Calculated properties

We ran r2SCAN on Th diffusion in bulk Ir (remark: this method missed its lab check) and found that its energy of Th in the substitutional position above its ground-state configuration there is 0.00 eV and its energy of substitutional Th paired with an Ir-site vacancy, relative to the lowest-energy Th state there is 0.45 eV.